DFT results

Calculations on gaseous Si(NSi2H6) (name: (disilylamido)silicon) with binary-encounter-Bethe (BEB) theory on Hartree-Fock orbitals with an ωB97M-V threshold (remark: not checked against measurements) yield an ionization rate constant Kiz for Maxwellian electrons at Te = 2 eV of 1.2e-15 m³/s, an ionization rate constant Kiz for Maxwellian electrons at Te = 3 eV of 5.9e-15 m³/s, an ionization rate constant Kiz for Maxwellian electrons at Te = 5 eV of 2.7e-14 m³/s and an ionization rate constant Kiz for Maxwellian electrons at Te = 10 eV of 1.2e-13 m³/s.

Calculations on a substitutional molybdenum impurity at the niobium site in niobium nitride (space group P-6m2, #187) (element-rich limits at μi = μi(pure element) or where a vacancy formation energy reaches zero, other compounds neglected) with optB86b-vdW on r2SCAN geometries (remark: not checked against measurements) yield a solution energy of Mo under Nb-rich conditions, relative to bulk Mo of 1.25 eV and a solution energy of Mo under N-rich conditions, relative to bulk Mo of -1.42 eV.

Calculations on AlClI2 adsorbed on Al-terminated γ-TiAl(110) with rev-vdW-DF2 yield a minimum adsorbate–surface Al–Ti distance of 2.67 Å, a minimum Al-Al bond length between adsorbate and surface of 2.79 Å, a minimum adsorbate–surface Cl–Al distance of 2.37 Å, a minimum adsorbate–surface I–Al distance of 2.90 Å, an intramolecular Al–Cl bond length of the adsorbed species of 2.38 Å and a longest Al-I bond length in the adsorbate of 2.73 Å.

With DD-r2SCAN, we obtain for substitutional osmium in carbon (space group Fd-3m, #227) (most stable configuration of each charge state) a (1+/0) CTL above the VBM of 0.52 eV, a pressure coefficient of ε(+1/0) − EV of 0 meV/GPa and a pressure coefficient of EC − ε(+1/0) of 6 meV/GPa.

Calculations on the reaction Ta(NMe2)5 → Ta(NMe2)4* + NMe2* (Ta(NMe2)5 = pentakis(dimethylamido)tantalum) on clean (111) facet of Cu (0.88 nm² surface unit cell) with RPBE//r2SCAN+rVV10 (remark: not checked against measurements) yield a reaction energy to the adsorbed products, relative to the separated reactants of 2.30 eV.

With ωB97X-D3(BJ), we obtain for the NbF4···CH3F product complex formed by gas-phase abstraction from NbF5 by CH3 (2S+1 = 2) a Nb–F distance (bond broken in the reaction) of 2.36 Å, a Mayer bond order of the Nb–F bond broken in the reaction of 0.16, a C–F distance (bond formed in the reaction) of 1.42 Å and a Mayer bond index of the C-F bond that the reaction creates of 0.76.

With r2SCAN+rVV10 on rescaled rev-vdW-DF2 geometries, we obtain for Cl in place of one Si atom 2.5 Å below the Ni/Si-terminated NiSi(111) surface (axes b < a < c) (remark: the same calculation in rev-vdW-DF2 missed its lab check on pure metals) a Cl_Si defect formation energy with chemical potentials fixed by gas-phase HCl minus ½ H2 for Cl and the elemental solid for Si of 3.25 eV and an energy of segregation from the corresponding site 4.9 Å deep to this site (negative if favorable) of 0.05 eV.

Calculations on Ge on Hf's site in HfZrO4 (space group Pc) (an ordered alloy, in its lowest form at each charge) with DD-r2SCAN (remark: not checked against measurements) yield an Ω_rel at q = 0 of -1.4 Å³, a biaxial strain coefficient of the formation energy, (001) plane, tensile strain positive, charge state q = 0 of 2 meV/% and a strain coefficient of the formation energy for uniaxial stress along [100], tension positive, charge state q = 0 of -52 meV/%.

Calculations on the reaction HCl* → Cl* + H* on Al/Sc-terminated Al3Sc(111) precovered with 8.6 Cl per nm² (1.16 nm² surface supercell) with RPBE//rev-vdW-DF2 yield a reverse Ea relative to isolated adsorbed products of 1.49 eV and an apparent activation energy relative to the gas-phase reactant of 0.87 eV.

Calculations on an O atom (bonded to 2 In, 1 Ga and 1 Zn; 3.48 Å from the defect) at an O vacancy (charge 0; the missing O was bonded to 2 Ga and 1 Zn; nearest metals Zn at 1.6 Å, Ga at 1.8 Å, Ga at 1.8 Å, Zn at 3.2 Å and In at 3.4 Å) in InGaZnO4 (amorphous, quench rate = 270 K/ps) with r2SCAN meta-GGA (remark: such values missed their lab check; a learned potential made the glass) yield an oxygen-17 quadrupolar coupling C_Q of -2.42 MHz and an asymmetry parameter of the nuclear quadrupole interaction of 0.72.

With r2SCAN with half a core hole, we obtain for an O atom (neighbours Ga at 1.84 Å (which has 4 O), Ga at 1.92 Å (4 O), In at 2.09 Å (5 O); 2.4 Å from the defect) at an O vacancy (charge +2; the missing O was bonded to 2 In and 1 Ga; nearest metals In at 2.2 Å, In at 2.2 Å, Ga at 2.3 Å, Ga at 3.5 Å and Ga at 3.5 Å) in amorphous InGaO_x (In/Ga = 1/1) (smeared by 1 eV, energy axis anchored to the peak position measured for ZnO) (remark: such values missed their lab check; a learned potential made the glass) an E_onset (O K-edge, σ = 0.25 Mb) of 531.65 eV, an O K-edge XAS intensity-weighted average energy (IWAE, 528–548 eV) of 538.82 eV, an oxygen K-edge absorption peak energy (1st of 3 peaks) of 535.5 eV, an absorption peak position E_peak at the O K edge (peak 2 of 3) of 538.3 eV and an energy of the 3rd of 3 absorption maxima at the oxygen K edge of 539.8 eV.

Calculations on gaseous WCl5(PMe3) (name: pentachloro(trimethylphosphine)tungsten) with ωB97X-D3(BJ) yield a shortest centre–ligand W–Cl bond distance of 2.275 Å, a maximum W–Cl distance (central atom to ligand) of 2.323 Å, an interatomic distance d(W-P) of 2.551 Å, a smallest Cl–W–Cl valence angle of 88 deg, a θ_max(Cl–W–Cl) of 174 deg and a smallest chlorine–tungsten–phosphorus angle of 77 deg.